First-principles data

Formula  Symmetry  System  Method  Remark  Result
Ga1 Hf1 Pd1 Ru1  F-43m  -  MACE-MPA-0 (machine-learned potential)  -  K0 178 GPa
Ag2 Ga1 Pd4 Zn1  P4/mmm  -  DFT (PBEsol)  -  min. optical phonon freq. at Γ (imag. as negative) 106.8 cm^-1
C2H9N5S7  P-1  -  DFT (r2SCAN)  doubtful: it includes the strain energy of another functional's geometry  E_form 0.12 eV atom⁻¹
Ir1 La4 O7  C2/m  at 2 GPa  DFT (PBEsol)  -  average DOS within approximately ±0.4 eV of the Fermi level 0.228 states/eV per atom